Simulation summary

| crystal | system | theory | remark | log10 of the forward rate constant from the adsorbed state (s⁻¹) at 250 °C |
|---|---|---|---|---|
| methylated amorphous SiO2 (a model of SiOCH), with 2.8 Si-CH3 and 1.4 OH per nm², carrying the product of O-H* + Mo(PhEt)2 → O-Mo(PhEt)(PhEt·H)* | reaction Mo(PhEt)(PhEt·H)* + H2 → Mo(PhEt·H)(H2)* + PhEt (with the co-reactant's H-H bond parted), 1.45 nm² cell, gas at 10 Pa | transition-state theory on optB88-vdW//r2SCAN+rVV10 | not checked against measurements; a lower path may exist; an approximate top, which may be no true saddle; its electronic state is in doubt; one patch of a glass that a learned potential made; the precursor's own reaction is doubtful; the slab may have a lower form; with estimated vibrations | -1.0 |
| OH-terminated amorphous HfO$_2$ (6.7 OH nm⁻²) | reaction O-[C3H9Si]* + ZrCl4 → O-ZrCl3* + [C3H9Si]Cl at a full inhibitor layer of (dimethylamino)trimethylsilane (bound by SiMe3(NMe2) + H* → SiC3H9* + C2H7N; 2.5 per nm²), less one molecule per cell,, 1.19 nm² cell, gas at 10 Pa | transition-state theory on rev-vdW-DF2//r2SCAN+rVV10 | not checked against measurements; one patch of a glass that a learned potential made; with estimated vibrations | -6.9 |